[r2SCANh] rhombohedral As2 Hf1 K2 O6 (space group R-3m, #166): calculated band gap = 4.6 eV
[r2SCAN meta-GGA] Rh3Be2 (space group I4/mmm): calculated band gap = 0.0 eV
[HSE06 hybrid DFT] trigonal Br1 I1 Mg1 (space group P3m1, #156): calculated band gap = 4.3 eV
[HSE06 hybrid DFT] KLiS (space group P4/nmm): calculated band gap = 4.2 eV
[r2SCAN meta-GGA] tetragonal Ni2 Sc2 Sn1 (space group P4/mbm, #127): calculated band gap = 0.0 eV
[HSE06 hybrid DFT] rhombohedral Cs4 Mg1 P2 (space group R-3m, #166): calculated band gap = 1.2 eV
[r2SCAN+rVV10] tetragonal Li1 Na2 O4 P1 (space group I-4, #82): calculated band gap = 5.5 eV
[r2SCAN+rVV10] CsGaPb2 (space group P4/mmm): calculated band gap = 0.1 eV
[r2SCAN meta-GGA] orthorhombic Ge1 S2 Se2 Zn2 (space group Fmm2, #42): calculated band gap = 2.4 eV
[G0W0 with spin-orbit coupling] BaSe2 (space group C2/c): calculated band gap = 2.0 eV
[HSE06 hybrid DFT] tetragonal F6 Hg2 Sn1 (space group I4/mmm, #139): calculated band gap = 1.1 eV
[HSE06 hybrid DFT] (CO2)(Cl2O) (space group Amm2): calculated band gap = 2.6 eV